DFT results

amorphous Si3N4 with 4.3 NH2 and 4.3 NH per nm², reaction N-H* + MoO2Cl2 → N-MoO2Cl* + HCl at a full inhibitor layer of butanoic acid (bound by nPrCOOH + NH2* → C4H7O2* + NH3; 4.3 per nm²), less one molecule per cell,, 1.16 nm² cell, gas at 10 Pa
functional: transition-state theory on r2SCAN+rVV10
remark: not checked against measurements; its edge-sharing tetrahedra may be unusually reactive; one patch of a glass that a learned potential made; the slab has a lower form; with estimated vibrations
Arrhenius activation energy of the reaction from the adsorbed state at 400 °C: 1.40 eV
log10 of the pre-exponential factor for the reaction from the adsorbed state in s⁻¹ at 400 °C: 13.2
log10(k/s⁻¹) from the adsorbed state at 400 °C: 2.7
common logarithm of the rate coefficient for the reverse process (per second) at 400 °C: 10.8
log10 of the reactive sticking probability at 400 °C: -8.6

amorphous TiO2 with 4.1 OH per nm², reaction O-H* + MoO2Cl2 → O-MoO2Cl* + HCl at a full inhibitor layer of aniline (bound by aniline + OH* → C6H6N* + H2O; 2.7 per nm²), 1.46 nm² cell, gas at 10 Pa
functional: transition-state theory on rev-vdW-DF2//r2SCAN+rVV10
remark: not checked against measurements; one patch of a glass that a learned potential made; with estimated vibrations
Arrhenius activation energy of the reaction from the adsorbed state at 400 °C: 0.44 eV
log10(k/s⁻¹) from the adsorbed state at 400 °C: 9.9
common logarithm of the rate coefficient for the reverse process (per second) at 400 °C: 12.4
Arrhenius activation energy for desorption of the gaseous product at 400 °C: 0.37 eV
common logarithm of k$_{des}$ in s⁻¹ for the volatile product at 400 °C: 12.3
log10 of the reactive sticking probability at 400 °C: -0.1

amorphous Al$_{2}$O$_{3}$ with 7.2 OH/nm², reaction O-H* + MoCl5 → O-MoCl4* + HCl at a full inhibitor layer of pyrrole (bound by pyrrole + OH* → C4H4N* + H2O; 2.7 per nm²), 1.11 nm² cell, gas at 10 Pa
functional: transition-state theory on r2SCAN+rVV10
remark: not checked against measurements; from a constrained structure, not a true saddle; one patch of a glass that a learned potential made; the slab has a lower form; the true top may be higher; with estimated vibrations
Arrhenius activation energy of the reaction from the adsorbed state at 400 °C: 0.53 eV
log10 of the pre-exponential factor for the reaction from the adsorbed state in s⁻¹ at 400 °C: 13.2
log10(k/s⁻¹) from the adsorbed state at 400 °C: 9.2
log10 of the reactive sticking probability at 400 °C: -0.2

amorphous SiO$_{2}$ with 4.1 OH/nm², reaction [C4H7O2]* + Mo(CO)6 → [C4H7O2]Mo(CO)5* + CO at a full inhibitor layer of butanoic acid (bound by nPrCOOH + OH* → C4H7O2* + H2O; 3.4 per nm²), 1.45 nm² cell, gas at 10 Pa
functional: transition-state theory on rev-vdW-DF2//r2SCAN+rVV10
remark: not checked against measurements; an unconfirmed saddle; one patch of a glass that a learned potential made; the slab has a lower form; with estimated vibrations
Arrhenius activation energy of the reaction from the adsorbed state at 250 °C: 1.00 eV
log10(k/s⁻¹) from the adsorbed state at 250 °C: 3.1
common logarithm of the rate coefficient for the reverse process (per second) at 250 °C: 11.1
log10 of the reactive sticking probability at 250 °C: -10.0

amorphous HfO$_{2}$ with 6.7 OH/nm², reaction [C6H5N]H* + HfCp2Me2 → [C6H5N]Hf(C5H5)2Me* + CH4 (HfCp2Me2 = bis(cyclopentadienyl)dimethylhafnium) at a full inhibitor layer of aniline (bound by aniline + OH* → C6H6N* + H2O; 4.2 per nm²), less one molecule per cell,, 1.19 nm² cell, gas at 10 Pa
functional: transition-state theory on ωB97M-V//r2SCAN+rVV10
remark: not checked against measurements; one patch of a glass that a learned potential made; with estimated vibrations
Arrhenius activation energy of the reaction from the adsorbed state at 250 °C: 1.63 eV
log10(k/s⁻¹) from the adsorbed state at 250 °C: -4.9
common logarithm of the rate coefficient for the reverse process (per second) at 250 °C: -0.5
log10 of the reactive sticking probability at 250 °C: -14.9

clean (110) facet of W, reaction MoCp2H2 → MoH(C5H5)2* + H* (MoCp2H2 = bis(cyclopentadienyl)dihydridomolybdenum) at a full inhibitor layer of butanethiol (bound by BuSH → C4H9* + S* + ½ H2; 2.7 per nm²), 1.48 nm² cell, gas at 10 Pa
functional: transition-state theory on rev-vdW-DF2//r2SCAN+rVV10
remark: not checked against measurements; a spectator ligand has slipped on or left its metal; an unconfirmed saddle; the inhibitors move aside, over an unknown barrier; the top may be a constrained point on the way into the layer; with estimated vibrations
Arrhenius activation energy of the reaction from the adsorbed state at 250 °C: 0.60 eV
log10(k/s⁻¹) from the adsorbed state at 250 °C: 6.5
common logarithm of the rate coefficient for the reverse process (per second) at 250 °C: 7.1
log10 of the reactive sticking probability at 250 °C: -5.6

clean (111) facet of Cu, reaction [C2H5O]* + Hf(OtBu)4 → OtBu* + [C2H5O]Hf(OtBu)3 (Hf(OtBu)4 = tetrakis(tert-butoxo)hafnium) at a full inhibitor layer of ethanol (bound by EtOH → C2H5O* + ½ H2; 4.7 per nm²), less one molecule per cell,, 1.48 nm² cell, gas at 10 Pa
functional: transition-state theory on optB88-vdW//r2SCAN+rVV10
remark: not checked against measurements; from a constrained structure, not a true saddle; with estimated vibrations
Arrhenius activation energy of the reaction from the adsorbed state at 250 °C: 1.04 eV
log10(k/s⁻¹) from the adsorbed state at 250 °C: 2.6
common logarithm of the rate coefficient for the reverse process (per second) at 250 °C: 1.4
log10 of the reactive sticking probability at 250 °C: -7.3

bare Ru(0001), reaction [C4H11O3P]* + Ru(PhEt)(Et-chd) → [C4H11O3P]Ru(PhEt)* + Et-chd (Ru(PhEt)(Et-chd) = (1-ethyl-1,4-cyclohexadiene)(ethylbenzene)ruthenium) at a full inhibitor layer of butylphosphonic acid (bound by BuPO3H2 → PC4H10O3* + ½ H2; 5.7 per nm²), 1.57 nm² cell, gas at 10 Pa
functional: transition-state theory on r2SCAN+rVV10
remark: not checked against measurements; crowded by its periodic images; from a constrained structure, not a true saddle; its electronic state is in doubt; the reference layer relaxed to a lower form; with estimated vibrations
Arrhenius activation energy of the reaction from the adsorbed state at 250 °C: 6.86 eV
log10 of the pre-exponential factor for the reaction from the adsorbed state in s⁻¹ at 250 °C: 15.0
log10(k/s⁻¹) from the adsorbed state at 250 °C: -51.0

bare Mo(110), reaction MoCl5 → MoCl4* + Cl* at a full inhibitor layer of benzenethiol (bound by PhSH → C6H5* + S* + ½ H2; 2.0 per nm²), less one molecule per cell,, 1.54 nm² cell, gas at 10 Pa
functional: transition-state theory on optB88-vdW//r2SCAN+rVV10
remark: not checked against measurements; from a constrained structure, not a true saddle; with estimated vibrations
Arrhenius activation energy of the reaction from the adsorbed state at 400 °C: 0.04 eV
log10(k/s⁻¹) from the adsorbed state at 400 °C: 12.9
lg(r$_{f}$ / s⁻¹) per site, reverse reaction excluded, T = 400 °C: 4.1

clean TiN(100) surface, reaction [C4H9O3P]H* + MoF6 → [C4H9O3P]MoF5* + HF at a full inhibitor layer of butylphosphonic acid (bound by BuPO3H2 → PC4H10O3* + ½ H2; 5.6 per nm²), less one molecule per cell,, 1.78 nm² cell, gas at 10 Pa
functional: transition-state theory on r2SCAN+rVV10
remark: not checked against measurements; from a constrained structure, not a true saddle; the adsorbed precursor is ionized, so this holds only at about one per cell; the top may be a constrained point on the way into the layer; with estimated vibrations
Arrhenius activation energy of the reaction from the adsorbed state at 400 °C: 0.07 eV
log10 of the pre-exponential factor for the reaction from the adsorbed state in s⁻¹ at 400 °C: 12.2
log10(k/s⁻¹) from the adsorbed state at 400 °C: 11.6

amorphous Si$_{2}$N$_{2}$O with surface coverages of 1.7 nm⁻² for NH$_{2}$, 3.4 nm⁻² for OH and 3.4 nm⁻² for NH, reaction O-H* + Ge2H6 → O-GeH2(GeH3)* + H2, 1.18 nm² cell, gas at 10 Pa
functional: transition-state theory on optB88-vdW//r2SCAN+rVV10
remark: r2SCAN+rVV10 missed its lab check on sticking probabilities; its edge-sharing tetrahedra may be unusually reactive; one patch of a glass that a learned potential made; the slab has a lower form; with estimated vibrations
Arrhenius activation energy of the reaction from the adsorbed state at 250 °C: 1.58 eV
log10(k/s⁻¹) from the adsorbed state at 250 °C: -4.0
common logarithm of the rate coefficient for the reverse process (per second) at 250 °C: -1.6
log10 of the reactive sticking probability at 250 °C: -15.5

2×1 reconstruction of Si(100) with one OH and one H coadsorbed on each dimer and OH at the same end of every dimer in a row, reaction O-H* + SiMe3(NMe2) → O-SiMe3* + HNMe2 (SiMe3(NMe2) = (dimethylamino)trimethylsilane), 1.18 nm² cell, gas at 10 Pa
functional: transition-state theory on optB88-vdW//r2SCAN+rVV10
remark: r2SCAN+rVV10 missed its lab check on sticking probabilities
Arrhenius activation energy of the reaction from the adsorbed state at 250 °C: 0.62 eV
log10(k/s⁻¹) from the adsorbed state at 250 °C: 5.4
common logarithm of the rate coefficient for the reverse process (per second) at 250 °C: -0.5
log10 of the reactive sticking probability at 250 °C: -4.1